Simulation summary

Calculations on CuZn2InSe4 (I-42m) with DD-r2SCANH with spin-orbit coupling yield a computed energy gap of 1.42 eV. Calculations on Ta3Se2 (I4/mmm) with optB86b-vdW yield a ρ$_{calc}$ of 11.99 g/cm3 and a Fermi-level density of states of 0.42 per eV per atom. With r2SCAN's bands fitted to HSE06's (with spin-orbit coupling), we obtain for CdIn2SnP4 (I-42m) (temperature: 300, bands: hse06, carriers: holes, doping: 19) a SOC-included HSE06 gap of the input bands of 1.29 eV. With r2SCAN+rVV10, we obtain for a (110) slab of zinc polonide (ZnPo) (F$\bar{4}$3m) a surface energy of 0.36 J/m². Calculations on Cr$_4$GaCuTe$_8$ (F$\bar{4}$3m) with r2SCAN yield a formation enthalpy of -0.43 eV/atom. Calculations on ordered CuIn$_{0.5}$Ga$_{0.5}$Se$_2$ (I$\bar{4}$) with r2SCAN yield a ρ$_{calc}$ of 5.62 g/cm3, an energy above the lowest-energy combination of other phases of 4 meV per atom and a cohesive energy (E$_{coh}$) of 3.46 eV/atom. Calculations on Ti$_3$SiN$_2$ (P6$_3$/mmc) with r2SCAN, from the optical spectrum yield a Drude plasma energy ħω_p of 3.18 eV. Calculations on SnIn$_2$AgBa (I4mm) with r2SCAN yield a median-to-maximum ratio of the plasma frequencies along the three principal axes of 1, a flat-surface absorptance averaged over the solar spectrum of 41 %, a visible light transmittance of a film 10 nm thick of 19 %, a plasmonic FOM (−Re ε/Im ε) at 633 nm of 0.18, an optical reflectance for 633 nm light of 62 % and a variation of reflectance R with polarisation at 633 nm of 9 points. Calculations on ScLu$_3$ (P6$_3$/mmc) with r2SCAN yield a bulk elastic modulus of 50 GPa. Calculations on SnSr$_2$ (Pnma) with r2SCAN yield a κ$_{ph}$,a (300 K, r2SCAN BTE) of 1.02 W m⁻¹ K⁻¹, a phonon thermal conductivity along b at 300 K from r²SCAN Boltzmann transport calculations of 1.08 W m⁻¹ K⁻¹, a c-axis κ$_{lat}$ at 300 K from first-principles Boltzmann transport (r²SCAN) of 1.06 W m⁻¹ K⁻¹, a mean free path above which phonons carry half of the heat at 300 K (Boltzmann transport, r²SCAN) of 11.5 nm, an isotope-pure κ$_{ph}$ at T = 300 K, averaged over directions (BTE, r2SCAN) of 1.06 W m⁻¹ K⁻¹ and a 4-phonon to total scattering rate ratio for heat-carrying modes (phonon BTE, r2SCAN, 300 K) of 9.0 %. With r2SCAN+U, we obtain for PbMnO(BO3) (Pnma) a net spin moment of 0.57 Bohr magnetons per atom. Calculations on Na2Se2 (P63/mmc) with HSE06 yield a computed energy gap of 1.42 eV. With r2SCAN, for the best-conducting or the mean polarisation, we obtain for Ta$_3$ZrN$_6$ (P2$_1$/m) (remark: above a zero of ε1 at 0.88 eV that is too damped to count) an E$_{pl}$ of the lowest plasmon mode (best-conducting or average polarization) of 16.14 eV. With r2SCAN, we obtain for Li2SrAg2 (P4/mmm) a degree of current spin polarization (negative when minority-spin dominated) of 0.00 %, a lowest plasma frequency ω$_p$ along any direction of 4.69 eV, a maximum plasma frequency over all directions of 5.58 eV, a resistivity scaling figure of merit ρ$_0$ × λ of 16.3 10⁻¹⁶ Ω m², a product of bulk resistivity and mean free path along the most favourable axis of 14.1 10⁻¹⁶ Ω m² and a highest ρλ among the transport axes of 17.8 10⁻¹⁶ Ω m². With r2SCAN, we obtain for HfIr$_2$Si (Cmcm) a bulk elastic modulus of 255 GPa. With r2SCAN, of the electrons alone, at long wavelengths, we obtain for Al$_2$MgSiN$_4$ (Pmn2$_1$) an optical birefringence of 0.036 and a refractive index n of 2.033.